Simulation summary

We ran r2SCAN+D3(BJ)+SOC on Y4Ga2N in I4/mmm, No. 139 and found that its theoretical VBM–CBM gap is 0.00 eV.
When a neutral lanthanum vacancy in CaLaPTe in R3m, No. 160 (28-atom supercell) is calculated with DD-r2SCANH (remark: doubtful: differences from other cells or methods may come from unequal k-meshes, smearings or other settings), the maximum local spin moment is 0.301 μB.
When a (001)-oriented surface of BaSnF6 in Fm-3m, No. 225 (film thickness 13.6 Å) is calculated with LAK (remark: doubtful: it includes the strain energy of another functional's geometry), the surface energy σ is 0.28 J/m2.
When B20 MnSi is calculated with PBEsol, the density of electronic states g(E) within roughly 0.4 eV on either side of the Fermi level is 0.763 states/eV per atom, the spin polarization near the Fermi level is -20.92 % and the maximum local spin moment is 0.940 μB. Experimentally, MnSi (P213) has an ordered moment of 0.4 μB (B20, for Mn, approximate, helical ordered state).
When ScSbTe in I4/mmm, No. 139 is calculated with r²SCAN, the ΔHf is -0.96 eV atom⁻¹.
We ran N12 on an aluminum-on-gallium substitution (site 2 of 2) in Sc9Ga3O2 in P-3m1, No. 164 (1 in every 6 substituted) and found that its density of electronic states g(E) within roughly 0.4 eV on either side of the Fermi level is 0.880 states/eV per atom.
When As substituting for O (next to 1 Si) in sillimanite (Al2SiO5) in Pnma (1 in 20) is calculated with r²SCAN, the total spin magnetic moment of the cell is 1 μB and the maximum local spin moment is 0.345 μB.
When Sc13WSi14 in C2 is calculated with HSE06, the density of electronic states g(E) within roughly 0.4 eV on either side of the Fermi level is 0.390 states/eV per atom.
When a (100) film of KLiS (about 13 Å thick, with Cs for the outermost K) is calculated with SCAN+rVV10, the EA is 0.83 eV.
When a boron-on-carbon substitution in V3Al2C in P4132, No. 213 (x_B = 25%) is calculated with HSE06, the density of electronic states g(E) within roughly 0.4 eV on either side of the Fermi level is 0.359 states/eV per atom.
When Ag3Au3Cu in Imm2, No. 44 is calculated with PET-OMat-S (machine-learned potential), the ΔHf is -0.04 eV atom⁻¹.
When a (11-20)-oriented surface of BiGaO3 in R-3, No. 148 (film thickness 10.3 Å) is calculated with HSE06, the theoretical lowest direct bandgap is 4.327 eV.
We ran MACE-MPA-0+D3(BJ) (machine-learned potential) on InAl3P3Sb in Pm and found that its ΔHf is -0.31 eV atom⁻¹.
When Ga6Ge5 in R-3c, No. 167 is calculated with N12, the theoretical electronic gap between occupied and empty levels is 0.000 eV.
We ran PBEsol on a silicon-on-carbon substitution in Ta3Al2C in P4132, No. 213 (1 in every 4 substituted) and found that its substitutional energy is 2.55 eV.
We ran r2SCAN+rVV10 on a neutral iron vacancy (next to 2 Fe, 8 Ni and 2 Pt) in Fe3PtNi4 in I4/mmm, No. 139 (vs. pure elements, 32 atoms/cell) and found that its formation energy is 1.80 eV.
We ran r²SCAN on a neutral sodium vacancy in NaNbS6 in Cc, No. 9 (32-atom supercell) and found that its total spin magnetic moment of the cell is 1 μB and its maximum local spin moment is 0.169 μB.
When the (100) surface of TaNb6 in I4/mmm (8.2 Å film) is calculated with HISS, the theoretical VBM–CBM gap is 0.00 eV.
We ran HISS on Ta substituting for Ti in TiSi2 in P3212 (1 in 9) and found that its density of electronic states g(E) within roughly 0.4 eV on either side of the Fermi level is 0.272 states/eV per atom.
We ran PBEsol+D3(BJ) on an isolated sheet of CaBi2S4 in R-3m, No. 166 (2 monolayers) and found that its EA is 4.95 eV.
We ran WC on Ga8RhSe7 in Pm (middle pair) (remark: doubtful: it includes the strain energy of another functional's geometry) and found that its pair interaction energy (negative = attractive) is -0.105 eV.
When a neutral nitrogen vacancy (site 3 of 4) in HfZr6N7 in C2/m, No. 12 (28-atom supercell) is calculated with HSE06, the density of electronic states g(E) within roughly 0.4 eV on either side of the Fermi level is 0.279 states/eV per atom.
When Ca4PdAu2Ag in R-3m, No. 166 is calculated with optPBE-vdW, the density of electronic states g(E) within roughly 0.2 eV on either side of the Fermi level is 0.645 states/eV per atom.
We ran r2SCAN+rVV10 on CaCo2B2N in I4/mmm, No. 139 and found that its net spin moment is 0.15 Bohr magnetons per atom.